{"formula": "KMnSbI₆(112̄0) surface", "sg": "P312, #149", "case": "slab thickness = 7.6 Å", "xc": "GGA-PBEsol", "ionization energy [eV]": 5.86}
{"formula": "KGaPo₂(101) surface", "sg": "I4/mcm, #140", "case": "slab thickness = 8.2 Å", "xc": "HSE", "ionization energy [eV]": 4.90}
{"formula": "MgLuAlO₄(112̄0) surface", "sg": "R3m, #160", "case": "slab thickness = 8.4 Å", "xc": "GGA-PBEsol", "ionization energy [eV]": 5.38}
{"formula": "Cd₅HgTe₆(100) surface", "sg": "C2, #5", "case": "slab thickness = 13.8 Å", "xc": "r²SCAN", "ionization energy [eV]": 5.39}
{"formula": "Na₂PdCl₆", "sg": "R3̄, #148", "case": "free-standing 2D crystal, 3 monolayers", "xc": "TASK", "ionization energy [eV]": 8.24}
{"formula": "Ra2ZrO4", "sg": "I4/mmm", "case": "(100) surface, 10.5 Å film", "xc": "r2SCAN+rVV10", "ionization energy [eV]": 3.62}
{"formula": "Fr₂NiCl₆(110) surface", "sg": "Fm3̄m, #225", "case": "slab thickness = 10.9 Å", "xc": "GGA-PBEsol", "ionization energy [eV]": 6.60}
{"formula": "RbScGeBr₆(112̄0) surface", "sg": "P312, #149", "case": "slab thickness = 14.0 Å", "xc": "HSE", "ionization energy [eV]": 7.03}
{"formula": "CuIrS₂(112̄0) surface", "sg": "R3̄m, #166", "case": "slab thickness = 7.1 Å", "xc": "rev-vdW-DF2", "ionization energy [eV]": 5.31}
{"formula": "RbNa₂Bi(110) surface", "sg": "Fm3̄m, #225", "case": "slab thickness = 8.5 Å", "xc": "r²SCAN", "ionization energy [eV]": 3.15}
{"formula": "PbMnBr₄", "sg": "P2/m, #10", "case": "free-standing 2D crystal, 3 monolayers", "xc": "LDA", "ionization energy [eV]": 6.19}
{"formula": "MgMnF₄(001) surface", "sg": "C2/c, #15", "case": "slab thickness = 7.3 Å", "xc": "HSE", "ionization energy [eV]": 7.81}
{"formula": "CsGaBr₄(001) surface", "sg": "Pnma, #62", "case": "slab thickness = 10.0 Å", "xc": "TASK", "ionization energy [eV]": 7.62}
{"formula": "ordered Mg₀.₄Zn₀.₆Te(100) surface", "sg": "I4̄m2, #119", "case": "slab thickness = 6.6 Å", "xc": "GGA-PBEsol", "ionization energy [eV]": 5.21}
{"formula": "Cd₂Zn₃S₂Se₃(112̄0) surface", "sg": "R3m, #160", "case": "slab thickness = 4.0 Å", "xc": "HSE", "ionization energy [eV]": 6.52}
{"formula": "MgBi2O4", "sg": "C2/m", "case": "(010) surface, 8.4 Å film", "xc": "r²SCAN", "ionization energy [eV]": 5.35}
{"formula": "ordered CdS₀.₂Se₀.₈(100) surface", "sg": "I4̄m2, #119", "case": "slab thickness = 8.5 Å", "xc": "r2SCAN+rVV10", "ionization energy [eV]": 6.02}
{"formula": "Tl₂SeI₄(101) surface", "sg": "I4/mmm, #139", "case": "slab thickness = 5.9 Å", "xc": "r2SCAN+SOC", "ionization energy [eV]": 5.48}
{"formula": "LiAuP2", "sg": "C2/m", "case": "(010) surface, 4.8 Å film", "xc": "HSEsol", "ionization energy [eV]": 5.00}
{"formula": "InGa₂As₂Sb(100) surface", "sg": "I4̄m2, #119", "case": "slab thickness = 8.4 Å", "xc": "HSE", "ionization energy [eV]": 5.04}
{"formula": "CaCoF4", "sg": "I41/a", "case": "(001) surface, 5.5 Å film", "xc": "GGA-PBEsol", "ionization energy [eV]": 5.11}
{"formula": "HfSeTe", "sg": "C2/m, #12", "case": "free-standing 2D crystal, 3 monolayers", "xc": "MS0", "ionization energy [eV]": 4.95}
{"formula": "MgCdZnSe3", "sg": "Imm2", "case": "(010) surface, 8.3 Å film", "xc": "GGA-PBEsol", "ionization energy [eV]": 5.88}
{"formula": "SnS(001) surface", "sg": "P2₁2₁2₁, #19", "case": "slab thickness = 19.4 Å", "xc": "GGA-PBEsol", "remark": "doubtful: the cells may differ in a second way, such as a distortion that only some of them made, so their differences needn't come from the stated change", "ionization energy [eV]": 4.37, "experimental value": "SnS (Pnma): ionisation energy = 4.71 eV (single crystal, 300 K, XPS)"}